Calculated properties

cubic chromium cobalt germanide Cr2CoGe in F-43m, (110) slab, 8.1 Å film by MACE-MPA-0 (machine-learned potential) -> surface energy 1.83 J m⁻²
monoclinic yttrium scandium hafnium nitride YSc2Hf3N6 in C2/m, (010) slab, 9.6 Å film by PET-MAD-S 1.6 (machine-learned potential) -> surface energy 3.14 J m⁻²
tetragonal Ir-Ni-Cu compound IrNiCu2 in P4mm, (110) slab, 9.2 Å film by PBEsol -> surface energy 2.49 J m⁻²
Sc2Ge2Te5 in Cm, (010) surface, 11.7 Å film by r²SCAN -> surface energy 0.20 J m⁻²
rhombohedral In5NP3As in R3m, (11-20) slab, 8.1 Å film by TM (remark: doubtful: it includes the strain energy of another functional's geometry) -> surface energy 0.54 J m⁻²
orthorhombic ordered Cd0.5Zn0.5S0.5Se0.5 in Pmn21, (100) slab, 4.0 Å film by PBEsol+D3(BJ) (remark: doubtful: it includes the strain energy of another functional's geometry) -> surface energy 0.59 J m⁻²
hexagonal magnesium copper phosphide MgCuP in P63mc, (10-10) slab, 3.4 Å film by LDA (remark: doubtful: it includes the strain energy of another functional's geometry) -> surface energy 1.26 J m⁻²
tetragonal yttrium ruthenium silicide YRuSi in P4/nmm, (100) slab, 18.7 Å film by r²SCAN -> surface energy 1.81 J m⁻²
rhombohedral W-Fe compound W6Fe7 in R-3m, (10-11) slab, 8.0 Å film by r²SCAN (remark: doubtful) -> surface energy 3.19 J m⁻²
Ta4W3 in Cm, (010) surface, 8.0 Å film by PBEsol -> surface energy 3.57 J m⁻²
NaO in Cmce, (110) surface, 6.4 Å film by PBEsol -> surface energy 0.56 J m⁻²
trigonal Ru-Ir compound Ru2Ir in P-3m1, (10-10) slab, 7.0 Å film by r²SCAN -> surface energy 2.98 J m⁻²
tetragonal cesium cobalt phosphide CsCo2P2 in I4/mmm, (100) slab, 3.6 Å film by LDA (remark: doubtful: it includes the strain energy of another functional's geometry) -> surface energy 1.35 J m⁻²
tetragonal Cu2AlBS4 in I-4, (100) slab, 12.7 Å film by MS1 (remark: doubtful: it includes the strain energy of another functional's geometry) -> surface energy 1.00 J m⁻²
tetragonal TiNb2CN2 in I4/mmm, (110) slab, 8.7 Å film by HSE06 (remark: doubtful: it includes the strain energy of another functional's geometry) -> surface energy 1.56 J m⁻²
monoclinic yttrium aluminum silicide Y2Al3Si2 in C2/m, (001) slab, 19.3 Å film by LDA (remark: doubtful: it includes the strain energy of another functional's geometry) -> surface energy 1.56 J m⁻²